Calculated properties

| crystal | space group | system | method | remark | result |
|---|---|---|---|---|---|
| RuMnBaP2 | I-4m2, no. 119 | (100) face, film thickness 5.8 Å | GGA-PBEsol | - | electronic DOS in a window of about ±0.2 eV centered on the Fermi energy 0.723 states/eV per atom; spin polarisation in the vicinity of the Fermi level -42.40 %; largest local spin magnetic moment μ_spin 2.720 Bohr magnetons |
| Al6CuPt3 | P3m1, no. 156 | (11-20) face, film thickness 6.3 Å | HSE03 | doubtful | electronic DOS in a window of about ±0.2 eV centered on the Fermi energy 0.352 states/eV per atom |
| CuTi6Te2 | P-62m, no. 189 | (10-10) face, film thickness 6.1 Å | HISS | - | electronic DOS in a window of about ±0.2 eV centered on the Fermi energy 0.687 states/eV per atom |
| HgTl | Pm-3m | (110) surface, 5.3 Å film | r²SCAN | - | electronic DOS in a window of about ±0.2 eV centered on the Fermi energy 0.573 states/eV per atom |